First-principles data

At the HSE06 hybrid DFT level, rhombohedral Pb2SeI2 (R-3m, no. 166) shows a theoretical least direct gap of 1.86 eV.

At the r2SCAN meta-GGA level, orthorhombic Y3Ir2Ge3 (Cmcm, no. 63) shows a root-mean-square Fermi velocity of 4.37 10⁵ m/s.

At the HSE06 hybrid DFT level, Tl2SrO2 (R-3m) shows a theoretical least direct gap of 2.63 eV.

According to anisotropic Eliashberg theory in PBEsol, tetragonal RaPd2P2 (P4/mmm, no. 123) has a superconducting temperature by anisotropic Eliashberg theory of 0.0 K.

According to r²SCAN, quasi-harmonic to first order, hexagonal TmPt2B (P6_222, no. 180) has a mean linear thermal expansion at 300 K by r2SCAN of 7.4 10⁻⁶/K, a mean linear thermal expansion from 300 to 1000 K by r2SCAN of 8.1 10⁻⁶/K, a mean Grüneisen parameter at 300 K by r2SCAN of 1.72 and a thermal pressure coefficient at 300 K by r2SCAN of 3.94 MPa/K.

According to r²SCAN+rVV10, monoclinic RbCu3Br2Cl2 (C2, no. 5) has a net moment of 0.0 μB/atom.

At the r²SCAN+rVV10 level, Hg3SO4 (Cm) shows a volume of 18 Å³/atom.

At the r2SCAN meta-GGA level, hexagonal Ba3Ti3O6(BO3)2 (P-62m, no. 189) shows a hole mass in the heaviest direction of 12.24 mₑ, a holes' distance to the next band at their edge of 0.00 eV, an electrons' least distance to the next band, among the states near their edge of 0.40 eV, a holes' least distance to the next band, among the states near their edge of 0.00 eV, a distance from the electrons' edge to the other spin's of 0.00 eV and a distance from the holes' edge to the other spin's of 0.00 eV.

According to HSE06 with spin-orbit coupling, cubic NbNiAl (F-43m, no. 216) has a band gap by HSE06 with spin-orbit coupling of 0.00 eV and an inversion energy by HSE06 (negative if inverted) of -0.01 eV.

According to r2SCAN meta-GGA, Ba4O3Te (Pmmm) has a density of 5.63 g/cm³, an energy above competing phases of 119 meV/atom and a cohesive energy of 4.86 eV/atom.

According to r²SCAN+rVV10, monoclinic KWO2N (C2/c, no. 15) has a phonon energy under which nine tenths of the ions' screening lies of 125 meV.

According to r2SCAN meta-GGA, ThCr2Si2-type LuIr2Si2 has a mean ε2 of the transitions between bands from 800 to 2500 nm of 21.6, a mean absorption of a small sphere in water from 700 to 1350 nm of 5.3 μm² per μm³ and a mean absorption of a small sphere in water from 400 to 700 nm of 17.2 μm² per μm³.